Computed values

Formula  Symmetry  System  Theory  Remark  Result
tetragonal VTaMgO$_{6}$  P4$_{2}$nm, no. 102  -  r²SCAN  has imaginary modes  optical dielectric constant 6.87; refractive index 2.62; double refraction 0.041; sub-bandgap reflectance 0.201; high-frequency polarizability α$_{∞}$ 15.1 Å³ per formula unit; highest infrared-active longitudinal optical mode frequency 860 cm^-1
tetragonal RhCoNiO$_{4}$  P4$_{1}$22, no. 91  evaluated at temperature T = 600 K  r2SCAN+U  -  lattice thermal conductivity (κ$_{l}$) along [100] 8.3 W/(m·K); phonon thermal conductivity along b 8.3 W/(m·K); phonon thermal conductivity parallel to c 7.9 W/(m·K)
suredaite (SnPbS$_{3}$)  -  -  r2SCAN + SOC  The undoped crystal's own electrons and holes change the coefficient by 10 μV/K or more up to 10¹⁸ per cm³ at 900 K, and the second set's often at heavier doping and lower temperature too. Those values hang on the gap, and on giving electrons and holes the same relaxation time. r2SCAN usually makes a gap too narrow. HSE06 gives these bands a gap of 1.56 eV  intrinsic carrier concentration at 600 K 1.5e+15 per cm³; intrinsic carrier concentration at 900 K 1.3e+17 per cm³
Na3VO3S  R3c  holes  HSE06 + SOC  The holes are so heavy that they may hop rather than move in bands, which the calculation assumes  Seebeck coefficient S at T = 900 K and doping concentration 1e+18 cm⁻³ 851 uV/K; Seebeck coefficient S at T = 900 K and doping concentration 1e+19 cm⁻³ 652 uV/K; Seebeck coefficient S at T = 900 K and doping concentration 1e+20 cm⁻³ 454 uV/K; Seebeck coefficient S at T = 900 K and doping concentration 1e+21 cm⁻³ 254 uV/K
monoclinic SnYF$_{7}$  P2$_{1}$/c, no. 14  -  r²SCAN  -  static dielectric constant κ 6.3
hexagonal NiCaO$_{3}$  P6$_{3}$mc, no. 186  -  r2SCAN+U + SOC  -  intrinsic Seebeck coefficient at 900 K 438 uV/K
Sr2FeAl3O8  P21  -  r2SCAN+U and HSE06  -  maximum longitudinal piezoelectric coefficient e$_{33}$* 1.01 C m⁻²; maximum longitudinal piezoelectric coefficient d$_{33}$* 10.4 pC/N; highest shear-mode piezoelectric charge coefficient 11.4 pC/N; magnitude of the hydrostatic piezoelectric coefficient d$_{h}$ 7.0 pC/N; maximum g$_{33}$ over all directions 116 mV m/N; square of the maximum thickness-mode electromechanical coupling factor 9.5 %
BaGeF6  R-3m  -  r²SCAN  has imaginary modes; without LO-TO splitting  highest optical phonon frequency at Γ 627 cm^-1